{"compound": "C-type Y2O3", "system": "pair made of Ca incorporated on the Y sublattice and Al incorporated on the Y sublattice (CaY–AlY), charge 0, spin 1/2, on the Y site with 6 O at a mean 2.28 Å and the Y site with 6 O at a mean 2.28 Å, about C1 symmetry, nucleus: Y with 6 O at 2.24 to 2.35 Å, 5.0 Å from the atom with the most spin", "method": "DD-PBE0 on HSE06 geometries", "remark": "a lower, rearranged state exists; the isotropic part lacks core polarization", "isotropic ⁸⁹Y hyperfine coupling a [MHz]": -0.60, "axial ⁸⁹Y hyperfine coupling b (A∥ = a + 2b) [MHz]": -0.39}
{"compound": "(100) surface of Si0.5Ge0.5 in the 2×1 reconstruction with one H at each end of every dimer", "system": "etch step (*Ge)(*Si)(*SiH)Ge(OH) + H2O(g) + H2O(g) → (*Ge)(*Si)Ge(OH)2 + *SiH2 + H2O(g) (H2O breaking the Ge-Si dimer bond, with a second H2O as the proton's relay), initial d(Ge–O) = 1.81 Å, d(Ge–Si) = 2.40 and 2.48 Å, d(Ge–Ge) = 2.45 Å at the reacting Ge, cleaved bond 2.48 Å, cell area 1.22 nm²", "method": "HSE06-D3(BJ)//r2SCAN+rVV10", "remark": "not checked against measurements; one random arrangement of the alloy", "co-adsorption energy of both molecules before reaction (negative if bound) [eV]": -0.91, "reaction energy (from the separated reactants to the separated products) [eV]": -0.26, "reaction energy (from the separated reactants to the adsorbed products, before desorption) [eV]": -0.64, "desorption energy of the gaseous product [eV]": 0.38}
{"compound": "diamond-cubic Ge", "system": "pair made of a F interstitial defect and substitutional Al (F_i–Al_Ge), minimum-energy configuration at every charge state", "method": "DD-r2SCAN", "transition level above valence band (0/-2) [eV]": 0.49, "pressure coefficient of the transition level's height above the valence band (0/-2) [meV/GPa]": -22, "pressure coefficient of the transition level's depth below the conduction band (0/-2) [meV/GPa]": 70}
{"compound": "layered hexagonal (held flat) GaN with Mg on 16.7% of the cation sites and Sn on 16.7% of the cation sites", "system": "stress-free, one quasi-random Ga32Mg8Sn8N48 cell", "method": "r2SCAN+rVV10", "effective coordination number of Ga": 3.7, "mean bond length of Ga [Å]": 1.966, "effective coordination number of Mg": 4.2, "mean bond length of Mg [Å]": 2.098, "effective coordination number of Sn": 4.5, "mean bond length of Sn [Å]": 2.091}
{"compound": "indium interstitial near the heterointerface of an amorphous Al2O3 film on amorphous InGaZn4O7", "system": "6.4 Å into the amorphous InGaZn4O7 from interface 1, bonded to 5 O at charge +3", "method": "HSE06 hybrid DFT", "remark": "one site in one model; the defect moves or rebonds away from this site", "net spin moment (charge state +3) [μB]": 0.00, "length of the In atom's shortest bond, to O (charge state +3) [Å]": 2.036, "intrinsic atomic orbital (IAO) charge of the In atom (charge state +3) [e]": 1.11}
{"compound": "polar orthorhombic (Pca21) Hf0.5Zr0.5O2 with Er on 6.25% of the cation sites and compensating vacancies on 1.56% of the O sites", "system": "(111) film at +2% biaxial strain, one quasi-random Hf15Zr15Er2O63 cell, uniform polarization reversal through the tetragonal structure", "method": "r2SCAN meta-GGA", "remark": "not checked against measurements", "switching barrier [meV per formula unit]": 31.0, "energy of the reversed state relative to the start, with the dopants left in place [meV per formula unit]": 9.0, "spontaneous polarization (half the charge switched along c) [μC/cm²]": 41.3}
{"compound": "H2 adsorbed on CsCl-type RuSi(110), Ru/Si termination, Si precoverage 14.4 nm⁻²", "system": "simulation cell of 0.97 nm² in the surface plane", "method": "optB88-vdW//rev-vdW-DF2", "remark": "the same calculation in rev-vdW-DF2 missed its lab check on clean surfaces; it binds differently on the clean surface", "change in adsorption energy from the clean surface (positive if weaker) [eV]": 0.19}
{"compound": "six-coordinated surface site of ScF3(100)", "system": "reaction Sc* + 3 F* + H(Me2amd)(g) → Sc vacancy + ScF2(Me2amd)(g) + HF(g) (Me2amd = N,N'-dimethylacetamidinate) at a top Sc atom (originally bonded to 6 F), lateral cell area of 1.62 nm²", "method": "HSE06-D3(BJ)//r2SCAN+rVV10", "remark": "r2SCAN+rVV10 missed its lab check on which materials etch; includes a rearrangement of the surface; the vacancy's form may be peculiar to r2SCAN+rVV10", "overall reaction energy per atom removed [eV]": 4.91}
{"compound": "cluster of 6 Sn atoms on the 2×1-reconstructed Si(100) surface with one H adsorbed on each dimer atom", "system": "lowest-lying isomer found, unreacted with the support", "method": "DFT (PBEsol)", "remark": "the same calculation in r2SCAN+rVV10 missed its lab check; the intact adatom is only metastable; rests on an intact structure that is metastable against reacting with the surface", "energy to detach one atom as an isolated adatom [eV]": 2.28}
{"compound": "amorphous InGaZnO4", "system": "O atom (neighbours Ga at 1.86 Å (which has 3 O), Zn at 1.93 Å (4 O), In at 2.07 Å (6 O); 3.41 Å from the defect) at an O vacancy holding one H (charge 0; as H on metal; the missing O was bonded to 1 In, 1 Ga and 1 Zn; nearest metals Ga at 1.9 Å, Zn at 1.9 Å, In at 2.5 Å, Ga at 2.6 Å and In at 2.9 Å)", "method": "r2SCAN meta-GGA", "remark": "a learned potential made the glass; it may ionize in a larger cell; this form is never the stable one in HSE06", "net s spin on the atom (in its PAW sphere) [electrons]": 0.003, "net p spin on the atom (in its PAW sphere) [electrons]": 0.063}
{"compound": "α-cristobalite SiO2(101) with a single-silanol surface concentration of 4.9 × 10¹⁴ cm⁻²", "system": "reaction O-H* + SiHMe3 → O-SiMe3* + H2 (first ligand exchange), periodic cell with a 1.63 nm² cross section", "method": "rev-vdW-DF2//r2SCAN+rVV10", "remark": "r2SCAN+rVV10 missed its lab check on barriers", "activation barrier (from the adsorbed state) [eV]": 1.53, "transition-state energy (relative to the separated reactants) [eV]": 1.13, "reverse barrier (from the adsorbed products) [eV]": 2.50, "overall barrier (largest rise from any state to a later one, desorption included) [eV]": 1.53}
{"compound": "short-circuited Rh(111)/Hf0.5Zr0.5O2(111)/Rh(111) capacitor with the film in the ferroelectric Pca2_1 phase", "system": "6 cation planes thick, ordered alloy, fcc Rh strained to fit the film, abrupt single-domain model, polarization counted from cubic fluorite, with 1/2 O removed and 1/2 N added for each outermost cation at its top interface, polarized toward the top interface, at the interface that the polarization points away from", "method": "r2SCAN+rVV10", "remark": "not checked against measurements", "areal density of contacts from the film's O to the electrode's Rh [per nm²]": 11.0, "shortest length of contacts from the film's O to the electrode's Rh [Å]": 1.98, "mean length of contacts from the film's O to the electrode's Rh [Å]": 2.19, "areal density of contacts from the film's Zr to the electrode's Rh [per nm²]": 15.5, "shortest length of contacts from the film's Zr to the electrode's Rh [Å]": 2.90, "mean length of contacts from the film's Zr to the electrode's Rh [Å]": 3.38}
{"compound": "amorphous ternary oxide containing gallium and zinc in a mole ratio of 1 to 1", "system": "O atom (of a hydroxyl; neighbours Ga at 1.87 Å (which has 4 O), Ga at 2.06 Å (5 O); H at 0.972 Å; 0.97 Å from the defect) at interstitial H (charge +1; as a hydroxyl; nearest metals Ga at 2.4 Å, Ga at 2.4 Å, Ga at 2.9 Å, Ga at 3.1 Å and Ga at 3.7 Å), broadening of 1 eV, energy axis shifted so the ZnO peak matches experiment", "method": "LAK with a full core hole on r2SCAN geometries", "remark": "not checked against measurements; a learned potential made the glass", "peak cross-section of the O K-edge absorption (1st of 2 peaks) [Mb]": 1.61, "peak cross-section of the O K-edge absorption (2nd of 2 peaks) [Mb]": 0.54}
{"compound": "monoclinic (P21/c) HfO2 with S on 6.25% of the anion sites", "system": "no external stress, supercell composition Hf32O60S4", "method": "r2SCAN+rVV10", "remark": "not checked against measurements", "shortest edge of the pseudocubic cell [Å]": 5.147, "middle edge of the pseudocubic cell [Å]": 5.196, "longest edge of the pseudocubic cell [Å]": 5.274}
{"compound": "an extra Ge atom in organosilicate glass (SiCOH) with one methyl group to three Si", "system": "charge 0, mean over cells", "method": "DD-PBE0 on r2SCAN geometries", "remark": "not checked against measurements; the glass is a bond-switching model", "barrier to migrate 10 Å from its lowest site [eV]": 3.00}
{"compound": "amorphous oxide with a metal composition of In:Ga:Zn = 3:1:2", "system": "O atom (bonded to 3 In and 1 Zn; 2.99 Å from the defect) at an O vacancy holding one H (charge -1; as H on metal; the missing O was bonded to 3 In; nearest metals In at 1.9 Å, In at 2.2 Å, In at 2.2 Å, Zn at 3.5 Å and Zn at 3.5 Å)", "method": "r2SCAN meta-GGA", "remark": "not checked against measurements; a learned potential made the glass; it may ionize in a larger cell; metals trap two of the electrons, and in HSE06 such forms are almost never as stable as charge +1; includes a lasting rearrangement of the glass; without the cell's charged background, about 0.2 eV higher per unit of positive charge; with the core hole its sign may differ", "initial-state O 1s binding-energy shift (relative to its element's mean in the defect-free film) [eV]": 0.18, "initial-state O 1s binding-energy shift (relative to the same atom without the defect) [eV]": 0.13}